First-principles data

optB88-vdW//r2SCAN+rVV10 gives the reaction O-[C4H12NSi]* + MoCl5 → O-MoCl4* + [C4H12NSi]Cl at a full inhibitor layer of bis(dimethylamino)dimethylsilane (bound by SiMe2(NMe2)2 + H* → SiC4H12N* + C2H7N; 1.8 per nm²) on a-Al₂O₃ with an OH site density of 7.2 sites/nm² (1.11 nm² surface unit cell) (remark: not checked against measurements; one patch of a glass that a learned potential made; other bonds change too; the slab has a lower form) an E(adsorbed products) − E(separated reactants) of -1.28 eV and an E(separated products) − E(separated reactants) of -0.70 eV.
rev-vdW-DF2 gives the reaction Mo(NH2)F6* + H* → Mo(NH2)F5* + HF* on Mo/N-terminated β-Mo2N(001) (remark: this method puts whole depositions too far uphill) an energy of reaction with all species adsorbed separately of 0.43 eV.